formula  symmetry  system  functional  result
Hf4CN3  R-3m  -  PBE  electronic DOS in a window of about ±0.2 eV centered on the Fermi energy 0.266 states/eV per atom
CdLa  Pm-3m  in the unit cell of LaZn  PBEsol  electronic DOS in a window of about ±0.2 eV centered on the Fermi energy 1.113 states/eV per atom; Fermi-surface average of v_F 4.209 10⁵ m/s
Pt5PdGe3  Amm2  shear strain of +5.4% between the [100] and [001] directions  revPBE  electronic DOS in a window of about ±0.2 eV centered on the Fermi energy 0.215 states/eV per atom
WNbS3Te  P3m1  in the unit cell of NbVS3Te  LDA  electronic DOS in a window of about ±0.2 eV centered on the Fermi energy 0.446 states/eV per atom